{"formula": "YbVO₃", "sg": "Pnma, #62", "xc": "DFT-r2SCAN", "formation enthalpy [eV atom⁻¹]": -3.15}